ScMg5Ag6 in Immm by DFT (r2SCAN) => absorptive part of the interband relative permittivity at 3 eV 5.1, absorptive part of the interband relative permittivity at 5 eV 3.3
MgNiPd$_4$Ga$_2$ intermetallic in P4/mmm, tetragonal by DFT (r2SCAN) => absorptive part of the interband relative permittivity at 0.5 eV 53, absorptive part of the interband relative permittivity at 0.75 eV 70, absorptive part of the interband relative permittivity at 1 eV 55, absorptive part of the interband relative permittivity at 1.25 eV 50, absorptive part of the interband relative permittivity at 1.5 eV 45, absorptive part of the interband relative permittivity at 2 eV 16
NiPd$_2$Pt intermetallic in P4mm, tetragonal by DFT (r2SCAN) => absorptive part of the interband relative permittivity at 3 eV 11, absorptive part of the interband relative permittivity at 5 eV 4.7
Ca1 N1 P1 Rh1 in P4/nmm, tetragonal by DFT (r2SCAN) => absorptive part of the interband relative permittivity at 0.5 eV 2.4, absorptive part of the interband relative permittivity at 0.75 eV 4.9, absorptive part of the interband relative permittivity at 1 eV 6.0, absorptive part of the interband relative permittivity at 1.25 eV 5.6, absorptive part of the interband relative permittivity at 1.5 eV 5.0, absorptive part of the interband relative permittivity at 2 eV 2.4
ordered Hf$_{1.5}$Zr$_{0.5}$SnC in P3m1, trigonal by DFT (r2SCAN) => absorptive part of the interband relative permittivity at 0.5 eV 21, absorptive part of the interband relative permittivity at 0.75 eV 25, absorptive part of the interband relative permittivity at 1 eV 22, absorptive part of the interband relative permittivity at 1.25 eV 19, absorptive part of the interband relative permittivity at 1.5 eV 17, absorptive part of the interband relative permittivity at 2 eV 16
Pd2Pt8Al in Immm by DFT (r2SCAN) => absorptive part of the interband relative permittivity at 0.5 eV 162, absorptive part of the interband relative permittivity at 0.75 eV 98, absorptive part of the interband relative permittivity at 1 eV 70, absorptive part of the interband relative permittivity at 1.25 eV 52, absorptive part of the interband relative permittivity at 1.5 eV 39, absorptive part of the interband relative permittivity at 2 eV 24
Sm$_2$Ni$_3$Si$_5$ (samarium nickel silicide) in Ibam, orthorhombic by DFT (r2SCAN) => absorptive part of the interband relative permittivity at 3 eV 15, absorptive part of the interband relative permittivity at 5 eV 11
Ba2Pt in R-3m by r2SCAN+rVV10 => absorptive part of the interband relative permittivity at 0.5 eV 34, absorptive part of the interband relative permittivity at 0.75 eV 21, absorptive part of the interband relative permittivity at 1 eV 16, absorptive part of the interband relative permittivity at 1.25 eV 13, absorptive part of the interband relative permittivity at 1.5 eV 12, absorptive part of the interband relative permittivity at 2 eV 6.2
MgPd$_6$Ga intermetallic in Cmmm, orthorhombic by DFT (r2SCAN) => absorptive part of the interband relative permittivity at 3 eV 11, absorptive part of the interband relative permittivity at 5 eV 5.8
MgNi$_3$Sn$_3$ intermetallic in R-3, rhombohedral by DFT (r2SCAN) => absorptive part of the interband relative permittivity at 3 eV 11, absorptive part of the interband relative permittivity at 5 eV 11
La2Pd3AgGe4 in P-4m2 by DFT (r2SCAN) => absorptive part of the interband relative permittivity at 0.5 eV 52, absorptive part of the interband relative permittivity at 0.75 eV 35, absorptive part of the interband relative permittivity at 1 eV 26, absorptive part of the interband relative permittivity at 1.25 eV 20, absorptive part of the interband relative permittivity at 1.5 eV 16, absorptive part of the interband relative permittivity at 2 eV 12
Ag2RhGa in P4/mmm by DFT (r2SCAN) => absorptive part of the interband relative permittivity at 0.5 eV 46, absorptive part of the interband relative permittivity at 0.75 eV 38, absorptive part of the interband relative permittivity at 1 eV 34, absorptive part of the interband relative permittivity at 1.25 eV 27, absorptive part of the interband relative permittivity at 1.5 eV 23, absorptive part of the interband relative permittivity at 2 eV 15